Calculated properties

Within r2SCAN + T-matrix and Boltzmann transport, sulfur substituting for carbon (SC) in 4H-carborundum (4H, hex. C lattice site, uncharged, 1E+20 defects/cc) (remark: this method missed its lab check) is found to have a 300 K lattice thermal conductivity k$_{⊥c}$ of 254 W/(m·K) and a lattice contribution to the thermal conductivity in the c direction at 300 K of 228 W/(m·K).
Within r2SCAN + T-matrix and Boltzmann transport, iridium substituting for aluminum (IrAl) in 2H-aluminium nitride (q = +2, defect density 1×10²⁰ cm⁻³, without phonon-carrier scattering) (remark: this method missed its lab check on dopants that give free carriers; the defect's scattering is probably a little low) is found to have a 300 K lattice thermal conductivity k$_{⊥c}$ of 98.2 W/(m·K) and a lattice contribution to the thermal conductivity in the c direction at 300 K of 102 W/(m·K).
Substitutional tungsten (WC) in diamond (carbon) (q = +1, 1 unpaired spin, defect density 1e20 cm⁻³, without phonon-carrier scattering) was studied in r2SCAN + T-matrix and Boltzmann transport (remark: this method missed its lab check on dopants that give free carriers; leaves out scattering by the defect's spin or reorientation; rough, as its electronic state depends on the k-points; the force constants are rough), where its lattice thermal conductivity at 300 K with a boundary scattering length of 20 nm equals 57.5 W/(m·K), its lattice thermal conductivity at 300 K with a boundary scattering length of 100 nm equals 138 W/(m·K) and its lattice thermal conductivity at 300 K with a boundary scattering length of 1000 nm equals 223 W/(m·K).
A vacancy on O's site in beta-Ga2O3 in C2/m (threefold (two tetrahedral Ga neighbors) O site, charge +2, no free-carrier scattering, 1e20 defects/cm³, averaged over directions) was studied in r2SCAN + T-matrix and Boltzmann transport (remark: this method missed its lab check on dopants that give free carriers; the defect's scattering is probably a little low; a lower structure may have been missed; this charge state may not be the stable one), where its lattice thermal conductivity at 300 K with a boundary scattering length of 20 nm equals 4.93 W/(m·K), its lattice thermal conductivity at 300 K with a boundary scattering length of 100 nm equals 7.44 W/(m·K) and its lattice thermal conductivity at 300 K with a boundary scattering length of 1000 nm equals 11.1 W/(m·K).
Within r2SCAN + T-matrix and Boltzmann transport, erbium substituting for zinc (ErZn) in ZnInGaO$_{4}$ (IGZO) in R3m (ordered approximant, net defect charge +1 e, 1×10²⁶ defects/m³, e-ph scattering omitted) (remark: this method missed its lab check on dopants that give free carriers; the defect's scattering is probably a little low; the real, disordered material conducts heat much less well) is found to have a 300 K lattice thermal conductivity k$_{⊥c}$ of 19.6 W/(m·K) and a lattice contribution to the thermal conductivity in the c direction at 300 K of 15.3 W/(m·K).
Zn on Ga's site in zinc-blende GaAs in F-43m (charge -1, no free-carrier scattering, 1e20 defects/cm³) was studied in HSE06 (partly with r2SCAN force constants) + T-matrix and Boltzmann transport (remark: the same calculation in r2SCAN missed its lab check on dopants that give free carriers; the defect's scattering is probably a little low; the change in the bonds probably reaches beyond the atoms calculated), where its lattice thermal conductivity at 300 K with a boundary scattering length of 20 nm equals 6.81 W/(m·K), its lattice thermal conductivity at 300 K with a boundary scattering length of 100 nm equals 15.2 W/(m·K) and its lattice thermal conductivity at 300 K with a boundary scattering length of 1000 nm equals 29.1 W/(m·K).
Se on Ge's site in diamond-cubic Ge in Fd-3m (charge +1, 1 unpaired electron, no free-carrier scattering, 1e20 defects/cm³) was studied in HSE06 (partly with r2SCAN force constants) + T-matrix and Boltzmann transport (remark: the same calculation in r2SCAN missed its lab check on dopants that give free carriers; leaves out scattering by the defect's spin or reorientation; from a small supercell, whose images affect the defect strongly), where its lattice thermal conductivity at 300 K with defect scattering from the mass difference only equals 66.3 W/(m·K) and its lattice thermal conductivity at 300 K with defect scattering from force-constant changes only equals 40.0 W/(m·K).
Titanium substituting for gallium (TiGa) in zinc-blende gallium monophosphide in F$\bar{4}$3m (q = +1, defect density 1×10²⁰ cm⁻³, without phonon-carrier scattering) was studied in r2SCAN + T-matrix and Boltzmann transport (remark: this method missed its lab check on dopants that give free carriers), where its lattice thermal conductivity at 300 K with defect scattering from the mass difference only equals 92.3 W/(m·K).
Within HSE06 (partly with r2SCAN force constants) + T-matrix and Boltzmann transport, P on Hf's site in monoclinic HfO2 in P21/c (charge +1, P relaxed off the site, no free-carrier scattering, 1e20 defects/cm³, averaged over directions) (remark: the same calculation in r2SCAN missed its lab check on dopants that give free carriers; the host's anharmonic force constants fit less well than usual) is found to have a lattice thermal conductivity at 300 K with defect scattering from the mass difference only of 12.3 W/(m·K).
Interstitial C in diamond cubic Si in Fd-3m (neutral, 1e20 defects/cm³) was studied in PBEsol (partly with r2SCAN force constants) + T-matrix and Boltzmann transport (remark: the same calculation in r2SCAN missed its lab check; rough, as its electronic state depends on the k-points; rough, as it relaxed to another structure than r2SCAN's; that move may be an artifact of one k-point; rough, as its distortion may be an artifact of one k-point), where its lattice thermal conductivity at 300 K with defect scattering from force-constant changes only (defect mass neglected) equals 50.4 W/(m·K).
Within HSE06 (partly with r2SCAN force constants) + T-matrix and Boltzmann transport, phosphorus substituting for indium (PIn) in bixbyite indium sesquioxide in Ia$\bar{3}$ (C2 site of the In sublattice, net charge +2, ignoring scattering by free electrons and holes) (remark: the same calculation in r2SCAN missed its lab check on dopants that give free carriers; the defect's scattering is probably a little low) is found to have a lattice heat conductivity for 1 × 10¹⁷ defects per cubic centimetre at 300 K of 12.7 W/(m·K), a lattice thermal conductivity at 300 K for a defect concentration of 1 × 10¹⁸ cm⁻³ of 12.6 W/(m·K), a κ$_{ph}$ (T = 300 K, n$_{def}$ = 1 × 10¹⁹ cm⁻³) of 11.7 W/(m·K) and a 300 K lattice thermal conductivity at a defect density of 1E20 cm-3 of 8.06 W/(m·K).
Sb on Al's site in alpha-Al2O3 in R-3c (neutral, 1e20 defects/cm³) was studied in r2SCAN + T-matrix and Boltzmann transport (remark: this method missed its lab check; may not be converged in the phonon mesh), where its 300 K lattice thermal conductivity k$_{⊥c}$ equals 26.5 W/(m·K) and its lattice contribution to the thermal conductivity in the c direction at 300 K equals 27.2 W/(m·K).
Arsenic substituting for oxygen (AsO) in B4 zinc monoxide (charge q = 0, spin moment 1 μ$_{B}$, orientationally averaged) was studied in PBEsol (partly with r2SCAN force constants) + T-matrix and Boltzmann transport (remark: the same calculation in r2SCAN missed its lab check; leaves out scattering by the defect's spin or reorientation; sensitive to a small gap between the defect's levels), where its lattice heat conductivity for 1 × 10¹⁷ defects per cubic centimetre at 300 K equals 46.3 W/(m·K), its lattice thermal conductivity at 300 K for a defect concentration of 1 × 10¹⁸ cm⁻³ equals 45.2 W/(m·K), its κ$_{ph}$ (T = 300 K, n$_{def}$ = 1 × 10¹⁹ cm⁻³) equals 38.8 W/(m·K), its 300 K lattice thermal conductivity at a defect density of 1E20 cm-3 equals 23.3 W/(m·K) and its lattice thermal conductivity κ$_{L}$ (300 K, 1e21 defects/cm³) equals 8.48 W/(m·K).
Within r2SCAN + T-matrix and Boltzmann transport, erbium substituting for magnesium (ErMg) in rock-salt magnesium monoxide (q = +1, defect density 1×10²⁰ cm⁻³, without phonon-carrier scattering) (remark: this method missed its lab check on dopants that give free carriers; the defect's scattering is probably a little low) is found to have a lattice thermal conductivity at 300 K with defect scattering from force-constant changes only of 46.3 W/(m·K).
An interstitial nickel atom (Ni$_{\mathrm{i}}$) in zinc-blende boron monoarsenide (neutral charge state) was studied in HSE06 (partly with r2SCAN force constants) + T-matrix and Boltzmann transport (remark: the same calculation in r2SCAN missed its lab check), where its lattice heat conductivity for 1 × 10¹⁷ defects per cubic centimetre at 300 K equals 1610 W/(m·K), its lattice thermal conductivity at 300 K for a defect concentration of 1 × 10¹⁸ cm⁻³ equals 1490 W/(m·K), its κ$_{ph}$ (T = 300 K, n$_{def}$ = 1 × 10¹⁹ cm⁻³) equals 891 W/(m·K), its 300 K lattice thermal conductivity at a defect density of 1E20 cm-3 equals 236 W/(m·K) and its lattice thermal conductivity κ$_{L}$ (300 K, 1e21 defects/cm³) equals 56.8 W/(m·K).
An interstitial magnesium atom (Mg$_{\mathrm{i}}$) in zinc-blende boron nitride (q = +2, defect density 1×10²⁰ cm⁻³, without phonon-carrier scattering) was studied in HSE06 (partly with r2SCAN force constants) + T-matrix and Boltzmann transport (remark: the same calculation in r2SCAN missed its lab check on dopants that give free carriers; the defect's scattering is probably a little low; from a small supercell, whose images affect the defect strongly), where its lattice thermal conductivity at 300 K with a boundary scattering length of 20 nm equals 49.8 W/(m·K), its lattice thermal conductivity at 300 K with a boundary scattering length of 100 nm equals 104 W/(m·K) and its lattice thermal conductivity at 300 K with a boundary scattering length of 1000 nm equals 177 W/(m·K).
Within HSE06 (partly with r2SCAN force constants) + T-matrix and Boltzmann transport, magnesium substituting for beryllium (MgBe) in wurtzite beryllium monoxide in P6$_{3}$mc (defects of charge -2, no scattering by free electrons or holes, mean over crystal directions) (remark: the same calculation in r2SCAN missed its lab check on dopants that give free carriers; the defect's scattering is probably a little low) is found to have a lattice heat conductivity for 1 × 10¹⁷ defects per cubic centimetre at 300 K of 381 W/(m·K), a lattice thermal conductivity at 300 K for a defect concentration of 1 × 10¹⁸ cm⁻³ of 365 W/(m·K), a κ$_{ph}$ (T = 300 K, n$_{def}$ = 1 × 10¹⁹ cm⁻³) of 272 W/(m·K), a 300 K lattice thermal conductivity at a defect density of 1E20 cm-3 of 92.6 W/(m·K) and a lattice thermal conductivity κ$_{L}$ (300 K, 1e21 defects/cm³) of 19.9 W/(m·K).
Within HSE06 (partly with r2SCAN force constants) + T-matrix and Boltzmann transport, an interstitial lithium atom (Li$_{\mathrm{i}}$) in hexagonal gallium mononitride (defects of charge +1, no scattering by free electrons or holes, mean over crystal directions) (remark: the same calculation in r2SCAN missed its lab check on dopants that give free carriers; the defect's scattering is probably a little low) is found to have a lattice heat conductivity for 1 × 10¹⁷ defects per cubic centimetre at 300 K of 238 W/(m·K), a lattice thermal conductivity at 300 K for a defect concentration of 1 × 10¹⁸ cm⁻³ of 237 W/(m·K), a κ$_{ph}$ (T = 300 K, n$_{def}$ = 1 × 10¹⁹ cm⁻³) of 222 W/(m·K), a 300 K lattice thermal conductivity at a defect density of 1E20 cm-3 of 163 W/(m·K) and a lattice thermal conductivity κ$_{L}$ (300 K, 1e21 defects/cm³) of 86.8 W/(m·K).
Sulfur substituting for oxygen (SO) in rutile germanium oxide in P4$_{2}$/mnm (isotropic average, with 1e20 neutral defects per cm³) was studied in HSE06 (partly with r2SCAN force constants) + T-matrix and Boltzmann transport (remark: the same calculation in r2SCAN missed its lab check), where its lattice thermal conductivity at 300 K with defect scattering from the mass difference only equals 51.2 W/(m·K) and its lattice thermal conductivity at 300 K with defect scattering from force-constant changes only equals 41.3 W/(m·K).
Lithium substituting for indium (LiIn) in cubic indium monophosphide in F$\bar{4}$3m (charge state -2, free-carrier scattering neglected) was studied in r2SCAN + T-matrix and Boltzmann transport (remark: this method missed its lab check on dopants that give free carriers; the defect's scattering is probably a little low; the change in the bonds probably reaches beyond the atoms calculated), where its lattice heat conductivity for 1 × 10¹⁷ defects per cubic centimetre at 300 K equals 64.0 W/(m·K), its lattice thermal conductivity at 300 K for a defect concentration of 1 × 10¹⁸ cm⁻³ equals 61.9 W/(m·K), its κ$_{ph}$ (T = 300 K, n$_{def}$ = 1 × 10¹⁹ cm⁻³) equals 48.7 W/(m·K), its 300 K lattice thermal conductivity at a defect density of 1E20 cm-3 equals 23.0 W/(m·K) and its lattice thermal conductivity κ$_{L}$ (300 K, 1e21 defects/cm³) equals 8.92 W/(m·K).
Nb on Ge's site in zinc-blende GeSi in F-43m (ordered model, charge -1, 2 unpaired electrons, no free-carrier scattering) was studied in HSE06 (partly with r2SCAN force constants) + T-matrix and Boltzmann transport (remark: the same calculation in r2SCAN missed its lab check on dopants that give free carriers; leaves out scattering by the defect's spin or reorientation; from a small supercell, whose images affect the defect strongly; the real, disordered material conducts heat much less well), where its lattice heat conductivity for 1 × 10¹⁷ defects per cubic centimetre at 300 K equals 132 W/(m·K), its lattice thermal conductivity at 300 K for a defect concentration of 1 × 10¹⁸ cm⁻³ equals 127 W/(m·K), its κ$_{ph}$ (T = 300 K, n$_{def}$ = 1 × 10¹⁹ cm⁻³) equals 100 W/(m·K), its 300 K lattice thermal conductivity at a defect density of 1E20 cm-3 equals 50.1 W/(m·K) and its lattice thermal conductivity κ$_{L}$ (300 K, 1e21 defects/cm³) equals 18.0 W/(m·K).
Within HSE06 (partly with r2SCAN force constants) + T-matrix and Boltzmann transport, sodium substituting for aluminum (NaAl) in zinc-blende aluminum monophosphide in F$\bar{4}$3m (q = -2, defect density 1×10²⁰ cm⁻³, without phonon-carrier scattering) (remark: the same calculation in r2SCAN missed its lab check on dopants that give free carriers; the defect's scattering is probably a little low) is found to have a lattice thermal conductivity at 300 K with a boundary scattering length of 20 nm of 10.0 W/(m·K), a lattice thermal conductivity at 300 K with a boundary scattering length of 100 nm of 18.9 W/(m·K) and a lattice thermal conductivity at 300 K with a boundary scattering length of 1000 nm of 30.5 W/(m·K).
Antimony substituting for arsenic (SbAs) in zinc-blende indium monoarsenide (neutral charge state, defect density 1×10²⁰ cm⁻³) was studied in HSE06 (partly with r2SCAN force constants) + T-matrix and Boltzmann transport (remark: the same calculation in r2SCAN missed its lab check), where its lattice thermal conductivity at 300 K with defect scattering from the mass difference only equals 24.5 W/(m·K) and its lattice thermal conductivity at 300 K with defect scattering from force-constant changes only equals 25.5 W/(m·K).
Within HSE06 (partly with r2SCAN force constants) + T-matrix and Boltzmann transport, P on Al's site in AlSb in F-43m (neutral, 1e20 defects/cm³) (remark: the same calculation in r2SCAN missed its lab check; from a small supercell, whose images affect the defect strongly) is found to have a lattice thermal conductivity at 300 K with a boundary scattering length of 20 nm of 4.37 W/(m·K), a lattice thermal conductivity at 300 K with a boundary scattering length of 100 nm of 8.26 W/(m·K) and a lattice thermal conductivity at 300 K with a boundary scattering length of 1000 nm of 12.8 W/(m·K).